* T-phase (P42/nmc) ZrO2 (110) film with 3 layers of metal ions and vacuum on both sides, indices in the a, b, c = 3.6, 3.6, 5.2 Å setting, adsorbate-free: r2SCAN+rVV10 (remark: not checked against measurements; the film left that phase as it relaxed, and what it became depends on the search) surface excess stress per side of the slab, parallel to the 5.08 Å cell axis (negative if compressive) 1.07 N/m, excess in-plane normal force per unit width per face perpendicular to the 5.08 Å cell edge (positive in tension) 2.14 N/m, magnitude of the excess stress σxy per face (x along the 5.08 Å cell edge) 0.03 N/m